Computed values

ordered PbZr0.5Ti0.5O3 [Pmm2, #25] by vdW-DF-C09 → calculated minimum direct band gap 2.415 eV